DFT results

| compound | system | functional | remark | result |
|---|---|---|---|---|
| Cl-covered Si(110) | reaction SiH2(g) + Cl* → SiH2Cl* (insertion in a surface bond) at a surface Si atom, 1.25 nm² cell | HSE06-D3(BJ)//r²SCAN+rVV10 with a ωB97M-V cluster correction | not checked against measurements; includes the strain of a crowded layer | activation energy from the adsorbed state 0.47 eV; reverse activation energy 2.46 eV |
| methylated amorphous SiO2 (a model of SiOCH), with 2.8 Si-CH3 and 1.4 OH per nm² | reaction C6H15OSi* + H* → C6H16OSi at a full inhibitor layer of butyl(dimethylamino)dimethylsilane (bound by SiMe2(nBu)(NMe2) + H* → SiC6H15* + C2H7N; 0.7 per nm²), 1.45 nm² cell | optB88-vdW//r²SCAN+rVV10 | r2SCAN+rVV10 missed its lab check on layers' densities and losses; from a constrained structure, not a true saddle; one patch of a glass that a learned potential made; the products lie above the transition state; the saddle may be that of another motion; the slab may have a lower form | activation energy barrier 5.42 eV |